methylated amorphous SiO2 (a model of SiOCH), with 2.8 Si-CH3 and 1.4 OH per nm², reaction [CHO2]* + Ru(tmm)(CO)3 → [CHO2]Ru(tmm)(CO)2* + CO (Ru(tmm)(CO)3 = tricarbonyl(trimethylenemethane)ruthenium) at a full inhibitor layer of HCOOH (bound by HCOOH + OH* → CHO2* + H2O; 1.4 per nm²), 1.45 nm² cell
functional: optB88-vdW//r2SCAN+rVV10
remark: not checked against measurements; one patch of a glass that a learned potential made; the slab may have a lower form
reaction energy to the adsorbed products, relative to the separated reactants: 0.80 eV
ΔE$_r$ for non-interacting reactants going to non-interacting products: 0.94 eV

•C≡Si3 defect near the interface of SiO$_2$ on polar-face 4H-SiC in model 4, 0.8 Å into the 4H-SiC from interface 2, the C face, (000-1), of 4H-SiC against SiO2, total charge 0, reaction: C• + H2 → C-H + H
functional: r2SCAN
remark: one path at one site in one model; only H's modes are counted; the same calculation in HSE06 missed its lab check
ZPE correction to the forward barrier (H): -0.127 eV
change in forward barrier height due to zero-point energy, deuterated: -0.090 eV
zero-point energy correction to the reverse barrier for hydrogen: -0.075 eV
ΔZPE of the reverse barrier with deuterium: -0.053 eV
ZPE(final state) − ZPE(initial state), H isotope: -0.051 eV
ZPE(final state) − ZPE(initial state), D isotope: -0.036 eV

pristine Mo(110), reaction [C4H9O3P]H* + MoOCl4 → [C4H9O3P]MoOCl3* + HCl at a full inhibitor layer of butylphosphonic acid (bound by BuPO3H2 → PC4H10O3* + ½ H2; 5.9 per nm²), less one molecule per cell,, 1.54 nm² periodic slab, gas held at 10 Pa
functional: transition-state theory on r2SCAN+rVV10
remark: not checked against measurements; each molecule is taken to wait as the bound ion; from a constrained structure, not a true saddle; its electronic state is in doubt; the adsorbed precursor is ionized, so this holds only at about one per cell; the final products' energy is unknown; the reference layer relaxed to a lower form; with estimated vibrations
log10 of the net turnover frequency in s⁻¹ at 250 °C, neglecting competing reactions: -19.9
log10 of the net turnover frequency in s⁻¹ at 400 °C, neglecting competing reactions: -12.7
log10 of the net turnover frequency in s⁻¹ at 550 °C, neglecting competing reactions: -8.2

Al(CH$_3$)ClI(a) → Al(CH$_3$)Cl(a) + I(a) on the Al-terminated (001) face of θ-CuAl$_2$
functional: r2SCAN+rVV10//rev-vdW-DF2
remark: the same calculation in rev-vdW-DF2 missed its lab check
barrier height from the adsorbed reactant to the transition state: 0.21 eV
transition-state energy referenced to the vapor-phase reactant: -1.58 eV

Rh + Pt system (two neutral atoms in free space), lowest state identified, spin-unrestricted SCF
functional: scalar-relativistic r2SCAN
net number of unpaired spins at a separation of 1.6 Å: 3
net number of unpaired spins at a separation of 1.8 Å: 3
net number of unpaired spins at a separation of 2 Å: 3
net number of unpaired spins at a separation of 2.2 Å: 3

aluminum-doped HfO$_2$, antipolar orthorhombic phase (Pbca), 6.25% of cation sites doped, 1.56% of oxygen sites vacant as compensation, in-plane cell vectors of the polar phase's (111) plane scaled by -1% biaxial strain, own orientation of lowest energy, one special quasi-random Hf$_{30}$Al$_2$O$_{63}$ cell
functional: HSE06 on r2SCAN+rVV10 geometries
remark: not checked against measurements
calculated bandgap energy (counting any defect levels): 5.26 eV

gas-phase reaction HfI4 + cyclo[OSiH2OSiH2OSiH2] → Hf(OSiH2OSiH2OSiH2I)I3, second reactant: a molecular model of a siloxane ring of three Si; surface modeled: silica
functional: ωB97X-D3(BJ)
r(Hf–I) of the reacting bond in the first reactant: 2.64 Å
BO_Mayer(Hf–I) of the reacting bond in reactant 1: 1.26
atomic charge of Hf in the first reactant from Hirshfeld population analysis: 0.39 e
reacting Si-O bond distance in reactant 2: 1.64 Å
Mayer bond order in reactant 2 of the Si–O bond involved in the reaction: 1.11
Hirshfeld atomic charge of Si at the reaction center in reactant 2: 0.51 e

amorphous HfO2 with 6.7 OH per nm², reaction O-H* + Hf(NMe2)4 → O-Hf(NMe2)3* + HNMe2 (Hf(NMe2)4 = tetrakis(dimethylamido)hafnium) at a full inhibitor layer of pyrrole (bound by pyrrole + OH* → C4H4N* + H2O; 3.3 per nm²), less one molecule per cell,, 1.19 nm² cell
functional: HSE06-D3(BJ)//r2SCAN+rVV10
remark: not checked against measurements; one patch of a glass that a learned potential made; the top may be a constrained point on the way into the layer
apparent activation energy relative to the separated reactants: -1.14 eV
E$_{TS}$(inhibited) − E$_{TS}$(uninhibited), each at its best site: 0.92 eV

the reaction WOF4* + Zn* → WOF3* + ZnF* on W(110)
functional: r2SCAN+rVV10//rev-vdW-DF2
remark: this method puts whole depositions too far uphill
reaction energy E$_{rxn}$, non-interacting separate adsorbates: -0.52 eV

A15 Mo$_3$Sn, J ∥ [001] on (110), single crystal, Fuchs-Sondheimer-type diffuse surfaces with p = 0
functional: r2SCAN + a Boltzmann size-effect model
remark: not checked against measurements; its bulk resistivity comes from a calculation that missed its lab check
resistivity of a 5 nm wide square wire at 295 K: 37.3 μΩ-cm
resistivity of a 10 nm wide square wire at 295 K: 27.0 μΩ-cm
resistivity of a 20 nm wide square wire at 295 K: 22.1 μΩ-cm

interstitial H near the Si$_3$N$_4$/GaN interfaces on both polar faces, 5.4 Å into the GaN from interface 2, the N face, (000-1), of GaN against Si3N4, bonded to 1 Ga + 1 N at charge +1, bonded to 3 Ga at charge -1
functional: HSE06
remark: one site in one model; one charge is only metastable; the H stays a proton, with its electrons on the stack's own atoms; this method missed its lab check
E$_t$ − E$_v$ (+1/0), GaN: 3.58 eV
depth of the (+1/0) level below the GaN conduction band minimum: -0.37 eV
E$_t$ − E$_v$ (+1/0), a-Si$_3$N$_4$: 3.33 eV
trap level (+1/0) below E$_C$ of a-Si$_3$N$_4$: 1.11 eV

aqueous H₂O₂ etch step on an oxidized Nb nitride surface (cluster NbO(OH)₂-NHNbO(OH)₂, Nb-N bond broken, O-O bond kept), 3 additional explicit water molecules, 1 M etchant, pathway in which the metal first binds the incoming group
functional: LC-ωPBE-D3(BJ)/SMD//B3LYP-D4
remark: this method missed its lab check; the change with temperature is unreliable; rough, as its top isn't a saddle; the metal has fewer neighbors than in many solids, so may react far more easily than its film; the metal may hold too few waters; ωB97M-V's barriers on metals are below measured ones; forms with a further bridge, which can be much lower, were left out
log10 of the pseudo-first-order Eyring rate constant per bond in s⁻¹ at 80 °C and 1 mol/L etchant: 7.2

gas-phase electron-impact dissociative ionization e + ZnH(NiPr$_2$) → Zn(NiPr$_2$)⁺ + H + 2e
functional: r2SCAN-D4//ωB97X-D3(BJ)
remark: not checked against measurements; a ground state's spin is unsure
thermodynamic threshold energy at 0 K: 10.25 eV

cubic Hg$_3$Zr (space group Pm$\bar{3}$m, #221), relaxed using the r2SCAN functional
functional: r2SCAN + Boltzmann transport with a constant relaxation time
remark: this method missed its lab check on Hall coefficients for a constant mean free path; the lattice has imaginary phonons at 295 K in one or more functionals; the mean Hall coefficient's sign depends on the scattering that is assumed
initial slope dρ_H/dB of the ordinary Hall resistivity at 295 K (negative if electron-like): -2.62 ×10⁻¹⁰ m³/C

bare Cu(111) surface, surface Cu atom (bonded to 9 Cu, and to Cl of the adsorbate; level with the adsorbate-free surface's top heavy atom; one of 6 alike) beside reacted SOCl2 (split into OS (on Cu) and 2 × Cl (on Cu)), surface concentration Γ = 1.14 nm⁻²
functional: RPBE ΔSCF on r2SCAN+rVV10 geometries
remark: other products may be lower
binding energy of the Cu 2p3/2 photoemission line (zero at the Fermi level, calibrated using one measured line): 932.62 eV
Cu 2p3/2 binding energy shift relative to the substrate peak: -0.19 eV

aqueous conversion of [Ti(H2PO2)(OH)3(H2O)2] (distorted octahedral, singlet, ligand bound by 1 O) to [Ti(H2PO2)(OH)3] (tetrahedral, singlet, ligand bound by 1 O), balanced by liquid water; ligand, in any protonation state: hypophosphite
functional: LC-ωPBE-D3(BJ)/SMD//B3LYP-D4 with no outer waters
remark: not checked against measurements
standard Gibbs free energy change at 25 °C: 6.7 kJ mol⁻¹

BO on Al-terminated γ-TiAl(110)
functional: r2SCAN+rVV10//rev-vdW-DF2
remark: the same calculation in rev-vdW-DF2 missed its lab check; the slab's lower magnetic state isn't used
ΔE$_f$ (vs. BH$_3$(g), H$_2$O(g), H$_2$(g)): -2.16 eV

aqueous cleavage of the Si-Ge bond of Si(OSiH3)2(GeH3)-GeH3 (a cluster model of SiGe under its native oxide) by water, microsolvated by 3 additional waters, in pure water, direct adduct-free channel
functional: PBE0-D3(BJ)/SMD//B3LYP-D4
remark: this method missed its lab check; in ωB97M-V/SMD it lies below a neighboring minimum, so is no barrier from that side
free energy of the hydrogen-transfer transition state TS2 with respect to the isolated reactants at 25 °C: 43.7 kJ mol⁻¹

gas-phase reaction BF3 → BF2 + F
functional: a collision-limit estimate on ωB97M(2)//PBE0-D3(BJ)
remark: not checked against measurements
upper bound on log10(k∞/s⁻¹) at 200 °C: -59.9
upper bound on log10(k∞/s⁻¹) at 300 °C: -46.4
upper bound on log10(k∞/s⁻¹) at 400 °C: -36.8

In_Li defect at the (11$\bar{2}$0) 180° domain wall in R3c LiNbO$_3$, Y wall, q = +2, defect at rhombohedral fractional coordinates (0.25, 0.25, 0.25) of the non-polar parent, wall area per defect 82 Å²
functional: r2SCAN+rVV10
shortest In bond length at the most stable site at the domain wall: 2.07 Å
In Bader charge at the energetically favored wall site: 1.98 e
minimum In bond length in the lower-energy domain: 2.08 Å
Bader charge on In in the energetically favoured domain: 1.98 e

reaction RhCp(CO)2* → Rh(cyclo[CCHCHCHCH])(CO)2* + H* on Si-terminated MnP-type RhSi(011) (axes b < a < c)
functional: harmonic transition-state theory on rev-vdW-DF2
remark: this method missed its lab check on barriers
log10 k$_{fwd}$ (s⁻¹) at 200 °C: -1.1
log10 k$_{fwd}$ (s⁻¹) at 300 °C: 1.3
log10 k$_{fwd}$ (s⁻¹) at 400 °C: 3.0
base-10 logarithm of the per-site reverse rate constant in s⁻¹ at 300 °C and unit coverages: -2.9
reactive sticking coefficient at 300 °C (log10): -0.4

B-doped Si$_3$Ge (P-4m2, 2.08% of Si sites substituted, 7.5×10²⁰ cm⁻³), ordered alloy, periodic array of neutral dopants, site beside 4 Si, at the undoped r2SCAN lattice, site symmetry -42m, no spin-orbit coupling
functional: r2SCAN
remark: not checked against measurements
calculated band gap E$_g$ of the undoped host: 0.553 eV

the third intermediate in the aqueous cleavage of the Zr-O bond of ZrF3-OZr(OH)3 (a cluster model of ZrO2) by H3PO4, 3 further explicit waters, etchant at 1 mol/L, a path on which the metal first binds the new group; at this point: with the bond whole and a new group other than water on the metal
functional: ωB97M-V/SMD//B3LYP-D4
Zr-O WBO (bond to leaving group): 0.48
intrinsic atomic orbital partial charge on the central zirconium atom: 1.87 e
leaving-oxygen IAO charge: -0.82 e

amorphous InGaZnO$_4$, In atom (neighbours O at 2.09, 2.10, 2.14 and 2.45 Å; H at 1.79 Å; nearest metal Ga at 3.14 Å; 1.79 Å from the defect) at interstitial H (charge -1; as H on metal; nearest metals In at 1.8 Å, Zn at 2.0 Å, Ga at 2.9 Å, Ga at 3.0 Å and Ga at 3.2 Å)
functional: LAK ΔSCF on r2SCAN geometries
remark: not checked against measurements; a learned potential made the glass; usually not the lowest form at this charge; includes a lasting rearrangement of the glass; without the cell's charged background, about 0.2 eV higher per unit of positive charge
core-electron binding energy shift ΔCEBE of In 3d from the In mean in the defect-free film: -0.16 eV

gas-phase reaction SiI(CH3)3 → SiI(CH3)2 + CH3
functional: optB88-vdW//PBE0-D3(BJ)
remark: not checked against measurements
ΔH_298K of reaction: 356.9 kJ mol⁻¹

lutetium-doped Hf$_{0.5}$Zr$_{0.5}$O$_2$ in the polar Pca2_1 phase, Lu on 6.25% of cation sites with compensating V_O on 1.56% of O sites, (111) film, -2% biaxial strain, one Hf$_{15}$Zr$_{15}$Lu$_2$O$_{63}$ SQS
functional: r2SCAN+rVV10
remark: not checked against measurements
direction-averaged clamped-strain static permittivity: 21.7
clamped out-of-plane dielectric constant of the film (static): 22.3
average high-frequency dielectric constant ε$_∞$: 4.84
long-axis (a) static dielectric constant, strain-clamped: 18.8
static dielectric constant along b at fixed strain: 22.5
κ along the polar axis c (static, fixed strain): 23.7

diamond-cubic Ge (space group Fd-3m), V on Ge's site, charge -1, 2 unpaired electrons, no free-carrier scattering, 1e20 defects/cm³
functional: HSE06 (partly with r2SCAN force constants) + T-matrix and Boltzmann transport
remark: the same calculation in r2SCAN missed its lab check on dopants that give free carriers; leaves out scattering by the defect's spin or reorientation; from a small supercell, whose images affect the defect strongly
LTC at 300 K with the defect modelled solely by its mass difference ΔM: 64.5 W/m·K
lattice thermal conductivity at 300 K with defect scattering from force-constant changes only: 40.2 W/m·K

CH$_3$CH$_2$CH/MoSi$_2$(10$\bar{1}$1) (hexagonal phase, Si termination)
functional: rev-vdW-DF2
net Bader charge of the adsorbate: -1.17 e
adsorbate-induced work function change, one adsorbate per 1.07 nm²: -0.41 eV
ω$_{max}$ of the adsorbate (harmonic): 3008 1/cm

amorphous In-Ga-Zn-O (In:Ga:Zn = 2:1:1), O atom (bonded to 1 In and 2 Ga at 1.82 to 2.11 Å), pristine, quenched model 3
functional: r2SCAN with semicore states
remark: such values missed their lab check; a learned potential made the glass
C_Q(¹⁷O): 3.37 MHz

amorphous In-Ga-Zn-O (In:Ga:Zn = 3:2:1), In atom (bonded to 5 O; 3.06 Å from the defect) at interstitial H (charge -1; as a hydroxyl; nearest metals Ga at 2.4 Å, In at 2.8 Å, In at 2.9 Å, In at 3.1 Å and Ga at 3.1 Å)
functional: r2SCAN
remark: not checked against measurements; a learned potential made the glass; metals trap two of the electrons, and in HSE06 such forms are almost never as stable as charge +1; includes a lasting rearrangement of the glass; without the cell's charged background, about 0.2 eV higher per unit of positive charge; with the core hole its sign may differ
initial-state ΔBE(In 1s) vs. the In mean in the defect-free film: 0.14 eV
In 1s binding energy shift without final-state effects, relative to the same atom in the absence of the defect: 0.12 eV

gas-phase reaction GaMe2(hmds) → GaMe2 + hmds, hmds: bis(trimethylsilyl)amido
functional: a collision-limit estimate on ωB97M-V//PBE0-D3(BJ)
remark: not checked against measurements
upper bound on log10(k∞/s⁻¹) at 200 °C: -23.7
upper bound on log10(k∞/s⁻¹) at 300 °C: -16.0
upper bound on log10(k∞/s⁻¹) at 400 °C: -10.6

gas-phase dissociation SiH(OEt) → SiH + OEt
functional: ωB97M-V//ωB97X-D3(BJ)
remark: not checked against measurements; a structure keeps a stray imaginary mode
BDE at 0 K: 4.65 eV